Q: What does PBEsol give for a (1 1 0)-oriented surface of HfZr₄N (P1̄) (d_slab = 7.4 Å)?
A: The work function is 3.57 eV.

Task: estimate the HISS result for the (11-20) surface of Cs2LiIrBr6 (P-3m1) (7.4 Å film).
Answer: computed energy gap 4.09 eV

Q: What does r²SCAN give for a neutral sulfur vacancy defect (next to 1 Cd, 1 Mg and 2 Zn) in Mg₂CdZn₃S₆ (Cm) (48-atom simulation cell)?
A: The average outward displacement of the defect's nearest neighbors is -0.174 Å and the max. displacement of host atoms is 0.883 Å.

Q: What does r²SCAN give for a (112̄0)-oriented surface of ZnHfN₂ (R3̄m) (d_slab = 13.2 Å)?
A: The CBM depth below vacuum is 2.65 eV.